a free-standing HfO2 slab (parent phase: tetragonal P42/nmc, orientation: (101), cation layers: 6) (indexed on a 3.6 × 3.6 × 5.2 Å cell, bare, doped with 2 In for Hf and 1 O vacancy per 45 Å² cell, dopants in the middle layers) was studied in r2SCAN on r2SCAN+rVV10 geometries (remark: not checked against measurements; the doped film is only metastable), where its solution energy (taking up bixbyite In2O3 and giving off monoclinic HfO2) equals 0.915 eV per In and its magnitude of the doping-induced change in the vacuum-level step equals 0.67 eV.